Computed values

* ZrTi2WN2 (010) surface (space group No. 38), t_film = 13.8 Å: DFT-PBEsol calculated E_g 0.00 eV
* Hf3ZrS7Te (space group Pm), neutral H interstitial, 24-atom cell, from the pure elements: rVV10 formation energy E_f 0.81 eV